Simulation summary

Calculations on Ca2SiO4 (space group I4/mmm, tetragonal) (at p = 16 GPa) with mBJ yield a calculated band gap of 5.97 eV.

With r2SCAN+rVV10, we obtain for Ru4Zn3Sn (space group I4/mmm, tetragonal) a calculated band gap of 0.00 eV.

Calculations on Cs2BaPb2Te4 (space group C2/m, monoclinic) (shear strain of +2.4% between the [001] and [010] directions) with DFT-HSE06 yield a calculated band gap of 1.39 eV.

Calculations on C6H5I2N (space group P212121) (+2% biaxial strain in the (010) plane, other dimensions held) with HSE06+D3(BJ) yield a calculated band gap of 3.79 eV.